TaN (space group P-6, hexagonal) (along: 0 0 1) was studied in r²SCAN, where its c-axis ideal tensile strength σ_ideal equals 101.3 GPa and its critical tensile strain ε_c at peak stress equals 32 %.